r2SCAN meta-GGA predicts that tetragonal Nb-Ag-Au compound NbAgAu2 (space group P4/mmm) has a states at the Fermi level per eV per atom of its element (Nb 4d) of 1.33, a states at the Fermi level per eV per atom of its element (Ag 4d) of 0.053 and a states at the Fermi level per eV per atom of its element (Au 5d) of 0.16. r²SCAN+U predicts that rhombohedral magnesium manganese oxide (Mg2Mn3O8) (space group R3m) has an effective density of valence states at 300 K of 5e+20 per cm³, a distance to the next valence band of its spin of 0.00 eV and a distance to the valence top of the other spin of 0.32 eV. r2SCAN meta-GGA predicts that orthorhombic hafnium zirconium silicide (Hf2ZrSi) (space group Cmcm) has a quadrupole coupling size (Zr) of 33.3 MHz, a highest NQR line (Zr) of 9.78 MHz, a field gradient Vzz (Si) of 1.14 ×10²¹ V/m² and a field gradient's asymmetry (Si) of 0.03. HSE06 hybrid DFT gives C12H8CuMo3N4O11 (space group P-1) a computed least direct gap of 3.75 eV. r²SCAN+rVV10 predicts that monoclinic barium copper tin arsenide (BaCuSnAs2) (space group C2/m) has a plasma frequency of 2.34 eV, a rms Fermi velocity of 3.45 ×10⁵ m/s, a resistivity times mean free path of 34.8 ×10⁻¹⁶ Ω m², a lowest plasma frequency of 1.79 eV, a highest plasma frequency of 2.91 eV and a resistivity times mean free path along best axis of 23.7 ×10⁻¹⁶ Ω m². r²SCAN+U gives rhombohedral indium chromium oxide (In3CrO6) (space group R-3) an effective density of valence states at 300 K of 1.5e+21 per cm³, a distance to the next valence band of its spin of 0.00 eV and a distance to the valence top of the other spin of 0.01 eV. r2SCAN meta-GGA predicts that Ca2PdIn (space group P4/mmm) has a bulk modulus of 47 GPa. r²SCAN+rVV10 predicts that Rb2LiDyBr6 (space group Fm-3m) has a bulk over shear modulus of 1.84, a longitudinal sound speed of 3.03 km/s, a transverse sound speed of 1.70 km/s, a mean sound speed of 1.90 km/s, a Debye temperature of 178 K and a minimum lattice thermal conductivity of 0.36 W/(m K).